{"formula": "Ta2Cr3Si", "sg": "P63/mmc", "xc": "r2SCAN+rVV10", "shear elastic modulus [GPa]": 149, "E-modulus [GPa]": 376}
{"formula": "tetrarooseveltite (BiAsO4)", "xc": "DFT-HSE06", "computed bandgap energy [eV]": 4.40}
{"formula": "orthorhombic Ba2Rh2Sn", "sg": "Immm", "xc": "r2SCAN+rVV10", "total magnetic moment per atom [μB/atom]": 0.00}
{"formula": "rhombohedral Hf2CuAl3", "sg": "R-3m", "xc": "DFT-r2SCAN", "mass density [g/cc]": 8.46, "signed distance to the hull of all other phases (positive above) [meV atom⁻¹]": -25, "atomization energy per atom [eV per atom]": 5.07, "D(EF) [per eV per atom]": 0.58}